{"formula": "Zn5S3Te2", "sg": "C2", "case": "+1.5% uniaxial strain along [010]", "xc": "DSH", "calculated min. direct gap [eV]": 2.835}